DFT results

Formula; Case; Functional; Remark; Core-level Ta 4f7/2 binding energy (from the Fermi level, calibrated to one measured line) [eV]; Core-level Ta 4f7/2 binding-energy shift (relative to the substrate's own line) [eV]
bare Ta(110); "surface Ta atom (bonded to 10 Ta, and to Mo and 2 Cl of the adsorbate; level with the adsorbate-free surface's top heavy atom; one of 2 alike) beside intact adsorbed MoCl5, coverage 0.81 per nm²"; RPBE ΔSCF on r2SCAN+rVV10 geometries; "its lab check passed, but had no case like this; at best metastable, as a reacted form is lower"; 22.05; 0.48